DFT results

[phonons alone in r²SCAN, at 300 K] Rb2K5ZnSn (P-6m2): r2SCAN electron mean free path at 300 K = 43.2 nm
[phonons alone in r²SCAN, at 300 K] YPt2Be2C (I4/mmm): r2SCAN electron mean free path at 300 K = 20.0 nm
[phonons alone in r²SCAN, at 300 K] LaInSb2 (Cmcm): r2SCAN electron mean free path at 300 K = 9.9 nm
[phonons alone in r²SCAN, at 300 K] Zr6CoAs2 (P-62m): r2SCAN electron mean free path at 300 K = 2.9 nm
[phonons alone in r²SCAN, at 300 K] BaRh2P2 (I4/mmm): r2SCAN electron mean free path at 300 K = 4.2 nm
[phonons alone in r²SCAN, at 300 K] Pd2CdZn (P4/mmm): r2SCAN electron mean free path at 300 K = 33.9 nm
[phonons alone in r²SCAN, at 300 K] Zr2NH2 (P-3m1): r2SCAN electron mean free path at 300 K = 5.7 nm
[phonons alone in r²SCAN, at 300 K] LaNi2Al5 (Immm): r2SCAN electron mean free path at 300 K = 15.0 nm
[phonons alone in r²SCAN, at 300 K] RbIrSn2 (Cmcm): r2SCAN electron mean free path at 300 K = 4.1 nm
[phonons alone in r²SCAN, at 300 K] ScNbB4 (P6/mmm): r2SCAN electron mean free path at 300 K = 27.7 nm
[phonons alone in r²SCAN, at 300 K] LaPdSn (P-62m): r2SCAN electron mean free path at 300 K = 11.8 nm
[phonons alone in r²SCAN, at 300 K] ZrZnGe (I4/mmm): r2SCAN electron mean free path at 300 K = 6.8 nm